transition-state theory on RPBE-D3(0) on r²SCAN+rVV10 geometries gives one Kr atom on suspended graphene with a hexagonal hexavacancy whose 6 edge carbons are substituted with N (remark: not checked against measurements; rough, by a factor of ten or more; no tunnelling) a base-10 logarithm of the membrane-crossing rate per opening in s⁻¹ from the gas phase at 1 bar and 25 °C of -19.5 and a base-10 logarithm of the membrane-crossing rate per opening in s⁻¹ from the gas phase at 1 bar and 400 °C of -5.4.
LDA gives polar orthorhombic (Pca21) ZrO2 with Ti on 6.25% of the cation sites (stress-free, one quasi-random Zr30Ti2O64 cell, lowest unconstrained path found for polarization reversal in 32 formula units) (remark: not checked against measurements; the saddle is unconfirmed) a switching barrier Eb of 30.6 meV per formula unit.
transition-state theory on optB88-vdW//r²SCAN+rVV10 predicts that the reaction Ru(EtCp)2 → Ru(EtCp)* + EtCp* (Ru(EtCp)2 = bis(ethylcyclopentadienyl)ruthenium) at a full inhibitor layer of acetic acid (bound by AcOH → C2H3O2* + ½ H2; 6.8 per nm²), less one molecule per cell, on clean (0001) surface of cobalt (supercell area 1.47 nm², p_gas = 10 Pa) (remark: not checked against measurements; from a constrained structure, not a true saddle; the final products' energy is unknown; the inhibitors move aside, over an unknown barrier; with estimated vibrations) has a log10 of the net rate per site in s⁻¹ at 150 °C, ignoring competing reactions of -43.3, a log10 of the net rate per site in s⁻¹ at 250 °C, ignoring competing reactions of -35.2 and a log10 of the net rate per site in s⁻¹ at 350 °C, ignoring competing reactions of -29.8.
r2SCAN gives a Ga atom (bonded to 5 O; 3.52 Å from the defect) at an O vacancy holding two H (charge +2; as one H on metal and a hydroxyl; the missing O was bonded to 1 In and 2 Ga; nearest metals Ga at 1.7 Å, In at 2.2 Å, Ga at 2.5 Å, Zn at 3.0 Å and Ga at 3.5 Å) in amorphous InGaZnO4 of low density (5.53 g/cm³) (remark: such values missed their lab check; a learned potential made the glass) a C_Q (e²qQ/h) of ⁷¹Ga of -25.0 MHz and a quadrupolar asymmetry parameter ηQ of 0.46.
ωB97M-V//ωB97X-D3(BJ) predicts that the gas-phase dissociation SiH(NHtBu)⁻ → Si(NHtBu)⁻ + H (remark: not checked against measurements; a ground state's spin is unsure; more diffuse functions might bind the anion more; the ion is at best metastable) has a ΔE of dissociation at 0 K of 3.19 eV.
HSE06-D3(BJ)//r²SCAN+rVV10 predicts that the ligand transfer F* + TiCl4 → Cl* + TiFCl3, which hands Cl to a top Sn atom (originally bonded to 6 F) on (001) SnF4 surface (1.65 nm² supercell) (remark: r2SCAN+rVV10 missed its lab check on barriers) has a barrier height measured from the adsorbed state of 0.36 eV, a TS energy relative to separated reactants of -0.04 eV, an energy barrier of the back reaction from the adsorbed products of 1.04 eV and an overall barrier including desorption (largest rise from any state to a later one) of 0.51 eV.
r²SCAN+rVV10 predicts that a Cl atom (bonded to S, and to Si of the surface; one of 2 alike) of intact adsorbed SOCl2 on bare Si(100), with buckled dimers (p(2×2)) (coverage 0.85 per nm²) (remark: at best metastable, as a reacted form is lower; a bond of the surface opens) has a Cl–S bond length of 2.46 angstrom, a Cl–Si(surf) bond length of 2.18 angstrom and a vertical distance above the highest heavy atom of the adsorbate-free surface of 1.8 angstrom.
r2SCAN gives an O atom (bonded to 1 In and 2 Ga at 1.79 to 2.12 Å) in amorphous In-Ga-Zn oxide (In:Ga:Zn = 1:3:2) (defect-free, quenched sample 2) (remark: such values missed their lab check; a learned potential made the glass) a ¹⁷O NMR quadrupolar coupling parameter C_Q of 5.04 MHz and a quadrupolar asymmetry parameter ηQ of 0.43.
HSE06 on r²SCAN+rVV10 geometries predicts that Pca21-phase ZrO2 with germanium on 3.12% of its cation sites and charge-uncompensated vacancies on 1.56% of its O sites (stress-free, single Zr31GeO63 special quasirandom structure, collective polarization reversal through the nonpolar tetragonal intermediate) (remark: not checked against measurements) has a switching barrier Eb of 32.4 meV per formula unit.
HSE06-D3(BJ)//r²SCAN+rVV10 predicts that the reaction [CHO2]* + Mo(CO)6 → [CHO2]Mo(CO)5* + CO at a full inhibitor layer of HCOOH (bound by HCOOH + NH2* → CHO2* + NH3; 4.3 per nm²) on amorphous Si3N4 with 4.3×10¹⁴ cm⁻² NH2 and 4.3×10¹⁴ cm⁻² NH (surface cell area 1.16 nm²) (remark: not checked against measurements; its edge-sharing tetrahedra may be unusually reactive; one patch of a glass that a learned potential made; the separated products may be too high; the slab has a lower form) has a reaction energy between isolated reactants and isolated products of 0.48 eV.
r²SCAN-D4/SMD//B3LYP-D4 with no outer waters gives the aqueous conversion of [Zr(H2O)8]⁴⁺ (square antiprismatic, singlet) to [Zr(H2O)9]⁴⁺ (tricapped trigonal prismatic, singlet) (balanced by liquid water) (remark: not checked against measurements) a Gibbs energy change under standard-state conditions at 25 °C of 24.5 kJ/mol.
scalar-relativistic CCSD(T) gives an isolated Cl⁰–Sr⁰ atom pair (lowest-lying state found, central collision (b = 0), energy in the centre-of-mass frame) (remark: not checked against measurements) a classical turning point at 1 eV of 1.902 angstrom, a classical turning point at 3 eV of 1.823 angstrom, a classical turning point at 10 eV of 1.643 angstrom, a classical turning point at 30 eV of 1.388 angstrom, a classical turning point at 100 eV of 1.069 angstrom and a classical turning point at 300 eV of 0.795 angstrom.
r²SCAN+rVV10 gives the ligand transfer F* + BCl3 → Cl* + BFCl2, which hands Cl to a top Sc atom (originally bonded to 5 F) on ScF3(100) at its fivefold site (1.62 nm² cell) (remark: this method missed its lab check on barriers; a higher saddle may lie on the way; a lower path may exist) a barrier height measured from the adsorbed state of 0.25 eV and an overall barrier including desorption (largest rise from any state to a later one) of 1.30 eV.
B3LYP-D4/C-PCM gives the first transition state in the aqueous cleavage of the Si-O bond of SiH2(OSiH3)-OSiH3 (a cluster model of hydrogen silsesquioxane) by water (helped by H3PO4) (3 further explicit waters, etchant at 1 mol/L, associative path; at this point: Si-O forms and 3 H transfers) a Si–O(leaving group) distance of 1.847 angstrom, an imaginary frequency (absolute value) of 360 cm⁻¹, a r(Si–O, forming) of 1.825 angstrom and a ∠(forming bond, bond to LG) of 176 deg.
r²SCAN-D4/SMD//B3LYP-D4 gives the aqueous-phase reaction Si(GeH3)2(OH)-SiH3 + HF2⁻ (Si–Si cleavage, SiGe cluster model) (3 additional explicit water molecules, 1 M etchant, associative mechanism) (remark: this method missed its lab check; the vibrations don't confirm a saddle) a ΔG(separated reactants → H-transfer TS3) at 25 °C of 63.6 kJ/mol.
scalar-relativistic r²SCAN gives an isolated Sr⁰–Tl⁰ atom pair (positive sign corresponds to δ+ on Tl, lowest electronic state obtained) a dipole moment at R = 0.8 Å of -5.82 D, a dipole moment at R = 0.9 Å of -5.77 D, a dipole moment at R = 1 Å of -6.12 D, a dipole moment at R = 1.1 Å of -6.67 D, a dipole moment at R = 1.2 Å of -7.27 D and a dipole moment at R = 1.3 Å of -7.80 D.
r²SCAN+rVV10 predicts that dual cation-doped m-Hf0.5Zr0.5O2 (P21/c) with Al on 6.25% and Y on 6.25% of cation sites and charge-compensating vacancies on 3.12% of O sites (0 GPa, Hf14Zr14Al2Y2O62 quasirandom supercell, single configuration) has an effective number of nearest neighbors of Y of 6.8, an average bond length of Y of 2.257 angstrom, an effective number of nearest neighbors of O of 3.3 and an average bond length of O of 2.114 angstrom.
r2SCAN predicts that the (43-74) twin grain boundary in WC-structure TaN (remark: a lower structure may exist) has a minimum N-N distance of 2.70 angstrom, a smallest N-Ta interatomic separation of 1.94 angstrom and a minimum Ta-Ta distance of 2.70 angstrom.
PBE0-D3(BJ)//ωB97X-D3(BJ) gives gaseous CrBr⁻ (septet, anion of: chromium monobromide) (remark: the quintet is spin-contaminated, so the true gap may differ much; a ground state's spin is unsure) a spin-state electronic energy gap (quintet minus septet) of 0.34 eV.
rev-vdW-DF2 gives MoI on Mo(110) with 6.2 preadsorbed O atoms per nm² (supercell area of 1.12 nm²) a nearest-neighbour distance from adsorbate Mo to surface Mo of 2.37 angstrom, a shortest I-Mo distance (adsorbate I, surface Mo) of 2.96 angstrom and a Mo-I bond length of the adsorbed species of 2.93 angstrom.
RPBE on rescaled rev-vdW-DF2 geometries predicts that chlorine incorporated at one Al lattice site 4.0 Å beneath the Al<sub>3</sub>Ta(110) surface (Al-terminated) (remark: the same calculation in rev-vdW-DF2 missed its lab check on pure metals) has a formation energy of substitutional Cl on the Al site relative to HCl(g) − 1/2 H2(g) and Al(s) of 4.09 eV.
optB88-vdW//rev-vdW-DF2 gives the reaction Si2H6* → 2 SiH3* on Si-terminated tetragonal MoSi2(112) precovered with 7.3 O per nm² (supercell area of 1.24 nm²) (remark: the same calculation in rev-vdW-DF2 missed its lab check on clean surfaces' barriers; the layer has a lower arrangement that the search missed; the surface itself rearranges; counts from the reactant's rearranged layer; may include a further rebuilding of the surface; DFT didn't follow the whole path) a transition-state destabilisation relative to the clean surface, both energies referenced to the gas (positive = less stable) of -0.25 eV.
TASK gives an O vacancy with added NH near the interface of amorphous Al2O3 on amorphous InGaZnO4 (0.2 Å deep in a-InGaZnO4, measured from interface 1) (remark: one site in one model; shallow levels aren't counted; the passivant doesn't stay bonded at the defect; includes a wider rearrangement of the stack) an equilibrium trap charge state with EF at Ev of a-InGaZnO4 of 4 e and a defect charge state with the Fermi level at the conduction band edge of amorphous InGaZnO4 of 0.00 e.
r²SCAN+rVV10 predicts that Pca2₁ ZrO2 with 9.38% Mn on cation sites, compensated by vacancies on 4.69% of O sites (stress-free, single Zr29Mn3O61 special quasirandom structure, collective polarization reversal through the nonpolar tetragonal intermediate) (remark: not checked against measurements; a more distorted form of the stress-free polar phase is lower; an electronic state is unsure; the tetragonal structure is no minimum here, so the path may pass by others) has an end-point energy difference of the switching path (final minus initial) at fixed dopant arrangement of 9.8 meV per formula unit and a Ps = ΔP/2 along the c axis of 40.4 μC/cm².
ωB97M-V/SMD//B3LYP-D4 gives the first transition state in the aqueous cleavage of the Ge-H bond of GeH(SiH3)(OH)-H (a cluster model of SiGe) by OH⁻ (3 further explicit waters, etchant at 1 mol/L, associative path; at this point: Ge-O forms and H transfer) a bond order (Wiberg) of the Ge–H linkage to the departing fragment of 0.94, an IAO net charge q(Ge) of the central atom of 0.64 e, an intrinsic atomic orbital (IAO) charge of the departing hydrogen of -0.10 e and a Wiberg bond index of the forming Ge–O bond of 0.21.
r2SCAN gives an O atom (bonded to 1 In, 1 Ga and 1 Zn; 3.01 Å from the defect) at an O vacancy holding one H (charge +1; as H on metal; the missing O was bonded to 2 In and 2 Zn; nearest metals Zn at 1.8 Å, Zn at 1.9 Å, In at 2.2 Å, In at 2.6 Å and Ga at 3.4 Å) in amorphous mixed oxide of indium, gallium and zinc in the atomic proportions 2:1:2 (remark: not checked against measurements; a learned potential made the glass; without the cell's charged background, about 0.2 eV higher per unit of positive charge; with the core hole its sign may differ) a ΔEB(O 1s, initial state) with respect to the pristine-film O average of -0.17 eV and an O 1s binding energy shift in the initial-state approximation, relative to the same atom without the defect of 0.26 eV.
HSE06 (partly with r²SCAN force constants) + T-matrix and Boltzmann transport predicts that C_O in rock-salt magnesium oxide (neutral defect with 2 unpaired electrons, concentration 1 × 10²⁰ cm⁻³) (remark: the same calculation in r2SCAN missed its lab check; leaves out scattering by the defect's spin or reorientation; the change in the bonds probably reaches beyond the atoms calculated) has a lattice thermal conductivity (LTC) at T = 200 K of 69.5 W m-1 K-1, a lattice thermal conductivity (LTC) at T = 400 K of 34.5 W m-1 K-1 and a lattice thermal conductivity (LTC) at T = 600 K of 22.3 W m-1 K-1.
r²SCAN on r²SCAN+rVV10 geometries gives one CO2 molecule in a-C:H with a hydrogen content of 36 at.% (simulation cell C96H54) (deepest energy well in a single cell, centered 2.44 Å from the closest atom of the undisturbed matrix, with a closest contact of 2.48 Å between O and H) (remark: not checked against measurements; the glass is a bond-switching model; for the intact gas, which may also react with the glass) a gas insertion energy E_ins (w.r.t. the free gas, negative for binding) of -0.10 eV.
optB88-vdW//rev-vdW-DF2 gives CH2CHCHCH2 adsorbed on Ru(10-15) (remark: the same calculation in rev-vdW-DF2 missed its lab check on binding energies) a Gibbs free energy change on adsorption (harmonic) at 200 °C and 10 Pa of -1.73 eV, a Gibbs free energy change on adsorption (harmonic) at 300 °C and 10 Pa of -1.45 eV and a Gibbs free energy change on adsorption (harmonic) at 400 °C and 10 Pa of -1.18 eV.
r²SCAN on r²SCAN+rVV10 geometries predicts that the reaction Hf-O + NH3 → Hf-NH2 + H-O of one molecule with one Hf-O bond in vitreous HfSiO4 (for one representative 2.16 Å Hf–O bond, attacked Hf coordinated by 7 O, leaving O by 3 Hf, at 90° and 147° to the breaking bond) (remark: barely checked against measurements; a learned potential made the glass; other bonds change too; probably about 0.2 eV too low, to judge by coupled cluster on molecules; the search is unsure in glasses with a metal; includes the molecule's move from another atom, where it may react more easily; the attacked bond doesn't fully break) has a transition-state energy above the molecule's lowest state beside the bond of 2.11 eV.
r²SCAN + dilute-defect thermodynamics with r²SCAN vibrations predicts that Au_Al in monoclinic AuAl (P2_1/m, No. 11) (mult. 2, site sym. m, lowest such form obtained, beta = 92°) (remark: not checked against measurements) has a lg cd at thermal equilibrium, 400 °C, stoichiometric material, cd per lattice site of -7.7, a lg cd at thermal equilibrium, 400 °C, +0.2 at.% Al off stoichiometry, cd per lattice site of -11.3 and a lg cd at thermal equilibrium, 400 °C, +0.2 at.% Au off stoichiometry, cd per lattice site of -3.0.
scalar-relativistic r²SCAN predicts that an isolated Zr⁰–Cd⁰ atom pair (best candidate found for the electronic ground state) has a highest occupied molecular orbital energy at a separation of 0.3 Å of -5.04 eV, a highest occupied molecular orbital energy at a separation of 0.35 Å of -4.19 eV, a highest occupied molecular orbital energy at a separation of 0.4 Å of -4.19 eV, a highest occupied molecular orbital energy at a separation of 0.45 Å of -3.78 eV, a highest occupied molecular orbital energy at a separation of 0.5 Å of -4.13 eV and a highest occupied molecular orbital energy at a separation of 0.6 Å of -4.02 eV.